Simulation summary

1. U4Sb4Bi3As (space group No. 121): PET-OMat-S (machine-learned potential) shear modulus (Hill average) 31.76 GPa, Young's modulus (Hill average) 82.73 GPa, highest zone-centre vibration of the computed cell 148.4 cm⁻¹, energy of mixing from USbBi and USbAs in the P4/nmm structure 14.53 meV/atom, Poisson's ratio (Hill average) 0.302, longitudinal speed of sound in a polycrystal 3.229 km/s
2. Hf6Zr2CN7 (space group No. 47), substitutional P impurity at the N site (P_N) (site 5 of 5), 1 in 14: hybrid DFT (HSE06) substitution energy 3.1 eV